DFT results

1. Hf4N4SO (Cmmm): HSE06 (remark: doubtful) average electron effective mass 0.34 m₀
2. chalcopyrite silver gallium selenide: HISS calculated bandgap energy 1.83 eV [expt.: band gap 1.83 eV (direct)]
3. KBSiS₄ (I4̄): PBEsol on HSE06 bands with spin–orbit coupling 300 K electron mobility averaged over x, y and z 11.68 cm2/V·s, electron mobility perpendicular to the c axis at 300 K 11.20 cm2/V·s, c-axis electron mobility at 300 K 12.64 cm2/V·s
4. CaAuZn2Si (I4mm), -2.4% uniaxial strain along [100]: WC DOS within ~0.2 eV of EF 0.331 states/eV per atom
5. A15 V3Au (Pm-3n), -1.6% biaxial strain in the (110) plane: r2SCAN DOS within ~0.2 eV of EF 1.592 states/eV per atom, energy difference ΔE with respect to the unstrained lattice 6.810 meV atom⁻¹, average in-plane stress (tensile positive) -4.965 GPa
6. LaPd₂As₂ (lanthanum palladium arsenide) (Fmmm): HSE06 calculated bandgap energy 0.00 eV [expt.: LaPd2As2 (collapsed 122 structure): band gap 0 eV (a metal, no gap)]
7. fcc gold, +1.5% uniaxial strain along [001]: r2SCAN (remark: doubtful: the k-mesh, or the interpolation on it, may be too coarse) bulk resistivity at room temperature 2.9 μΩ cm [expt.: unstrained Au (Fm-3m): resistivity 2.35 μΩ cm (DC)]
8. HfZrSnSe6 (P312), -1% biaxial strain in the (0001) plane: mBEEF calculated bandgap energy 0.40 eV
9. NaInSiO₄ (I4̄): PBEsol average electron effective mass 0.47 m₀
10. Ga₃AlN₂Sb₂ (R3m): HLE17 (remark: doubtful) DOS within ~0.2 eV of EF 0.250 states/eV per atom
11. HgZn₈ intermetallic (I4/mmm): PBEsol (remark: without LO-TO splitting) ω_max(Γ) 166 cm⁻¹
12. ScAlCO (R-3m): mBJ calculated Eg^dir 1.654 eV
13. WSnO₄ (tungsten tin oxide) (P2₁3): ωB97X calculated bandgap energy 9.53 eV [expt.: optical gap 2.91 eV (β, powder, microcubes)]
14. K₃In₂I₅ (potassium indium iodide) (C2/m): PET-MAD-S 1.6 (machine-learned potential) formation energy -1.34 eV/atom
15. InAlO₃ (indium aluminum oxide) (R3m), +1.5% uniaxial strain along [11-20]: r2SCAN+rVV10 energy difference ΔE with respect to the unstrained lattice 1.548 meV atom⁻¹, uniaxial stress σ (positive in tension) 3.145 GPa
16. TaAu₂Al intermetallic (P6₃/mmc): HSEsol DOS within ~0.2 eV of EF 0.276 states/eV per atom